Calculated properties

[r²SCAN+SOC] Fe6AlGe (space group P4/mmm): magnetocrystalline anisotropy K = 2.32 MJ/m³, E_MAE = 0.23 meV per magnetic atom, anisotropy field B_a = 3.2 T, magnetic hardness parameter √(K/(μ₀M_s²)) = 0.94, theoretical maximum energy product = 652 kJ/m³